Calculated properties

Compound  Case  Theory  Remark  Result
indium substituting for aluminum near the interface of amorphous Al<sub>2</sub>O<sub>3</sub> on amorphous InGa<sub>3</sub>Zn<sub>2</sub>O<sub>8</sub>  0.0 Å from interface 2 in a-InGa<sub>3</sub>Zn<sub>2</sub>O<sub>8</sub>, coordinated by 4 O  DFT (r2SCAN)  one site in one model; a metastable level in HSE06; the glass itself may hold the carrier; the same calculation in HSE06 missed its lab check  trap energy E<sub>T</sub> − E<sub>V</sub> for the +1/0 transition, with respect to the a-InGa<sub>3</sub>Zn<sub>2</sub>O<sub>8</sub> valence band 0.32 eV
N on O's site near the interface of amorphous HfO2 on amorphous InGa3Zn2O8  5.5 Å into the amorphous HfO2 from interface 1, at a site bonded to 4 Hf  HISS  one site in one model; a metastable level in HSE06; includes a wider rearrangement of the stack; not converged with the cell's size; the same calculation in HSE06 missed its lab check  trap energy E<sub>T</sub> − E<sub>V</sub> for the +4/+3 transition, with respect to the a-InGa<sub>3</sub>Zn<sub>2</sub>O<sub>8</sub> valence band 3.17 eV